{"formula": "SnSiSe4", "sg": "#65", "xc": "rSCAN", "mean density of states in a window of roughly ±0.2 eV centred on EF [states/eV per atom]": 0.227}
{"formula": "MoRhIr2", "sg": "#156", "xc": "vdW-DF-cx", "mean density of states in a window of roughly ±0.2 eV centred on EF [states/eV per atom]": 0.904, "mean magnitude of the group velocity on the Fermi surface [10⁵ m/s]": 4.503}
{"formula": "9R Li", "case": "+2% uniaxial strain along [0001]", "xc": "DFT-PBEsol", "mean density of states in a window of roughly ±0.2 eV centred on EF [states/eV per atom]": 0.493, "mean magnitude of the group velocity on the Fermi surface [10⁵ m/s]": 7.769}
{"formula": "Fe7Co", "sg": "#12", "xc": "DFT-PBE", "mean density of states in a window of roughly ±0.2 eV centred on EF [states/eV per atom]": 0.792, "spin polarization near EF [%]": 27.53, "largest on-site spin moment [μB]": 2.446}